First-principles data

formula & symmetry & system & method & remark & refr. index & birefringence & measured \\
\hline
CaSnSiO5 & C2/c & - & HSE06+D3 & of the electrons alone, at long wavelengths & 1.76 & 0.0451 & refractive index = 1.784 (malayaite, at 589 nm, single value given for biaxial mineral) \\
monoclinic lanthanum phosphate & - & - & PBEsol & of the electrons alone, at long wavelengths & 1.90 & 0.0645 & refractive index = 1.84 (monazite, at 589 nm, greatest principal value) \\
BiTeI (bismuth telluroiodide) & P3m1 & - & RPBE & it relaxed far from the starting structure; of the electrons alone, at long wavelengths & 2.68 & 1.30 & - \\
NiO & Fm-3m & on the r2SCAN+U structure & r²SCAN+U with independent particles and HSE06's gap, at long wavelengths & - & 2.19 & 0.00178 & refractive index = 2.27 (bunsenite, rock-salt, at 671 nm), size of the birefringence = 0.003 (at 590 nm, thin layer, single antiferromagnetic domain below Néel temperature, optic axis [111], approximate) \\